We ran LAK on r2SCAN geometries on an O atom (bonded to 1 In, 1 Ga and 1 Zn; 2.86 Å from the defect) at interstitial H (charge +1; as a hydroxyl; nearest metals Ga at 2.4 Å, In at 2.7 Å, Zn at 2.9 Å, In at 2.9 Å and Zn at 3.2 Å) in low-density amorphous structure of InGaZnO₄ at 4.75 grams per cubic centimetre (remark: such values missed their lab check; a learned potential made the glass) and found that its quadrupole coupling C_Q of ¹⁷O is 4.73 MHz.